EAM (force field) predicts that Ta3W3Au2 (R-3) (2 + 2 superlattice) has a bulk modulus K of 246 GPa.